First-principles data

PBEsol run on monoclinic LiVO3 (C2/c, no. 15), +3% strain along [001], no Poisson relaxation finished: average nearest-neighbor distance = 1.742 Å, shortest bond length from Li to its first coordination sphere = 1.986 Å, longest Li–X distance (X = first-shell neighbor) = 2.325 Å
PBEsol run on PbSnO3 (P4mm, no. 99), fixed PbTiO3 cell finished: average nearest-neighbor distance = 2.080 Å, average of the 5 shortest interatomic distances from the Sn site = 1.975 Å
PBEsol run on Co5Pd3 (C2/m, no. 12), -4.5% strain along [010], no Poisson relaxation finished: average nearest-neighbor distance = 2.462 Å, shortest bond length from Pd to its first coordination sphere = 2.481 Å, longest Pd–X distance (X = first-shell neighbor) = 2.638 Å
PBEsol run on orthorhombic InS (Pnnm), -2.25% biaxial strain in the (001) plane, other dimensions held finished: average nearest-neighbor distance = 2.489 Å, shortest bond length from In to its first coordination sphere = 2.489 Å, longest In–X distance (X = first-shell neighbor) = 2.729 Å
PBEsol run on TiReS4, sheet, biaxially strained in plane by -0.75% finished: average nearest-neighbor distance = 2.369 Å, geometric thickness (center to center of the outermost atoms) = 3.096 Å, shortest bond length from Ti to its first coordination sphere = 2.374 Å, longest Ti–X distance (X = first-shell neighbor) = 2.438 Å
PBE run on ordered Hf0.5Ti0.5Si2 (Amm2, no. 38), +1.5% strain along [100], no Poisson relaxation finished: average nearest-neighbor distance = 2.556 Å, shortest bond length from Si to its first coordination sphere = 2.424 Å, longest Si–X distance (X = first-shell neighbor) = 2.804 Å
PBEsol run on VGe2Sb (R3m, no. 160), (0001) in-plane biaxial strain of +3.6%, no out-of-plane cell relaxation finished: average nearest-neighbor distance = 2.613 Å, shortest bond length from V to its first coordination sphere = 2.567 Å, longest V–X distance (X = first-shell neighbor) = 2.778 Å
PBE run on Ba4MgZnAs4 (I222, no. 23), (001) in-plane biaxial strain of -2.25%, no out-of-plane cell relaxation finished: average nearest-neighbor distance = 2.894 Å, shortest bond length from As to its first coordination sphere = 2.612 Å, longest As–X distance (X = first-shell neighbor) = 2.660 Å
r2SCAN run on Pb2ZrHfO6 (Pmm2, no. 25), (001) in-plane biaxial strain of +2%, no out-of-plane cell relaxation finished: average nearest-neighbor distance = 2.152 Å, shortest bond length from Zr to its first coordination sphere = 1.983 Å, longest Zr–X distance (X = first-shell neighbor) = 2.244 Å
PBE run on NbNiSi2 (I-4m2), on the lattice of NbNiAl2 finished: average nearest-neighbor distance = 2.690 Å, average of the 12 shortest interatomic distances from the Si site = 2.761 Å
PBE run on NiAs-type MnSe (P63/mmc), +1% uniaxial strain along [1-100], other dimensions held finished: average nearest-neighbor distance = 2.682 Å, shortest bond length from Se to its first coordination sphere = 2.682 Å, longest Se–X distance (X = first-shell neighbor) = 2.694 Å
r2SCAN run on defect chalcopyrite CdAl2S4 (I-4, no. 82), (110) in-plane biaxial strain of +2.4%, no out-of-plane cell relaxation finished: average nearest-neighbor distance = 2.312 Å, shortest bond length from Al to its first coordination sphere = 2.267 Å, longest Al–X distance (X = first-shell neighbor) = 2.281 Å